Simulation summary

4H-SiC, beryllium-on-carbon substitution, 4H polytype, charge +1, spin 3/2, on the quasi-cubic site of C, about C3v symmetry, nucleus: C with 4 Si at 1.85 to 1.90 Å, 3.09 Å from the atom with the most spin, mean of 3 alike
functional: hybrid DFT (HSE06)
remark: this charge is never the stable one
isotropic ¹³C hyperfine coupling a: 7.15 MHz
axial ¹³C hyperfine coupling b (A∥ = a + 2b): 2.25 MHz
net spin on the atom (in its Voronoi cell): 0.063 electrons
net s spin on the atom (in its PAW sphere): 0.004 electrons
net p spin on the atom (in its PAW sphere): 0.034 electrons

C (Fd-3m), substitutional platinum impurity, charge +1, spin 1/2, about C3v symmetry, nucleus: C with 4 C at 1.50 to 1.56 Å and 1 Pt at 2.52 Å, 1.5 Å from the atom with the most spin, mean of 3 alike
functional: hybrid DFT (HSE06)
isotropic ¹³C hyperfine coupling a: -18.7 MHz
axial ¹³C hyperfine coupling b (A∥ = a + 2b): 1.03 MHz
net spin on the atom (in its Voronoi cell): -0.001 electrons
net s spin on the atom (in its PAW sphere): -0.003 electrons
net p spin on the atom (in its PAW sphere): -0.011 electrons